{"compound": "dissociative electron attachment to gas-phase HfHF2 yielding H⁻ and HfF2", "method": "ωB97M-V//ωB97X-D3(BJ)", "remark": "not checked against measurements; the spin-orbit correction may lower a closed shell slightly too much", "thermochemical reaction threshold ΔE(0 K) [eV]": 2.13}
{"compound": "CO⁺ + Rh(PF3) + 2e⁻ fragmentation channel of gas-phase Rh(CO)(PF3) under electron impact", "method": "B2GP-PLYP-D3(BJ)//ωB97X-D3(BJ)", "remark": "not checked against measurements", "thermochemical reaction threshold ΔE(0 K) [eV]": 15.62}
{"compound": "the gas-phase dissociative ionization e⁻ + AlH3(OH2) → AlH2(OH2) + H⁺ + 2 e⁻", "method": "r²SCAN-D4//ωB97X-D3(BJ)", "remark": "not checked against measurements", "thermochemical reaction threshold ΔE(0 K) [eV]": 17.15}
{"compound": "gas-phase DI channel e⁻ + WHF → 2e⁻ + WF⁺ + H", "method": "PBE0-D3(BJ)//ωB97X-D3(BJ)", "remark": "not checked against measurements", "thermochemical reaction threshold ΔE(0 K) [eV]": 11.07}
{"compound": "the gas-phase ion-pair formation e⁻ + Ta(NtBu)F3 → Ta(NtBu)F2⁺ + F⁻ + e⁻", "method": "ωB97M-V//ωB97X-D3(BJ)", "remark": "not checked against measurements", "thermochemical reaction threshold ΔE(0 K) [eV]": 11.03}
{"compound": "gas-phase electron-impact dissociative ionization e + WO(OH)2 → WO(OH)⁺ + OH + 2e", "method": "ωB97M-V//ωB97X-D3(BJ)", "remark": "not checked against measurements", "thermochemical reaction threshold ΔE(0 K) [eV]": 13.45}
{"compound": "reaction CH2Cl(g) + e⁻ → CH2⁻(g) + Cl(g)", "method": "r²SCAN-D4//ωB97X-D3(BJ)", "remark": "not checked against measurements", "thermochemical reaction threshold ΔE(0 K) [eV]": 3.51}
{"compound": "the gas-phase dissociative ionization e⁻ + Mo(NtBu)2(OH) → Mo(NtBu)(OH)⁺ + NtBu + 2 e⁻", "method": "ωB97M-V//ωB97X-D3(BJ)", "remark": "not checked against measurements", "thermochemical reaction threshold ΔE(0 K) [eV]": 11.33}
{"compound": "the gas-phase ion-pair formation e⁻ + CH2=NH → HCNH⁺ + H⁻ + e⁻", "system": "parent molecule: methanimine", "method": "ωB97M-V//ωB97X-D3(BJ)", "remark": "not checked against measurements", "thermochemical reaction threshold ΔE(0 K) [eV]": 10.32}
{"compound": "gas-phase dissociative ionization e⁻ + Al(allyl)3 → Al(allyl)2 + allyl⁺ + 2 e⁻", "method": "ωB97M-V//ωB97X-D3(BJ)", "remark": "not checked against measurements", "thermochemical reaction threshold ΔE(0 K) [eV]": 10.85}
{"compound": "dissociative electron attachment to gas-phase RuH(CO) yielding H⁻ and Ru(CO)", "method": "CCSD(T)//ωB97X-D3(BJ)", "remark": "not checked against measurements", "thermochemical reaction threshold ΔE(0 K) [eV]": 2.15}
{"compound": "gas-phase dissociative ionization e⁻ + Hacac → acac⁺ (rearranged) + H + 2 e⁻", "system": "parent molecule: acetylacetone (enol), acac: the neutral radical of the acetylacetonato ligand", "method": "PBE0-D3(BJ)//ωB97X-D3(BJ)", "thermochemical reaction threshold ΔE(0 K) [eV]": 12.37}
{"compound": "gas-phase electron-impact dissociative ionization e + GeCl3(O2CH) → GeCl3⁺ + O2CH + 2e", "method": "PBE0-D3(BJ)//ωB97X-D3(BJ)", "remark": "not checked against measurements", "thermochemical reaction threshold ΔE(0 K) [eV]": 12.10}
{"compound": "the gas-phase dissociative ionization e⁻ + TaCl2(NMe2) → TaCl2 + NMe2⁺ + 2 e⁻", "method": "CCSD(T)//ωB97X-D3(BJ)", "remark": "not checked against measurements; a ground state's spin is unsure; the ion is taken intact, though it has a lower isomer", "thermochemical reaction threshold ΔE(0 K) [eV]": 13.03}
{"compound": "gas-phase ion-pair formation e⁻ + MgH(OMe) → Mg(OMe)⁺ + H⁻ + e⁻", "method": "r²SCAN-D4//ωB97X-D3(BJ)", "remark": "not checked against measurements", "thermochemical reaction threshold ΔE(0 K) [eV]": 9.59}
{"compound": "gas-phase ion-pair formation e⁻ + AsH2Et → AsH2⁻ + C2H5⁺ + e⁻", "method": "ωB97M-V//ωB97X-D3(BJ)", "remark": "not checked against measurements", "thermochemical reaction threshold ΔE(0 K) [eV]": 9.35}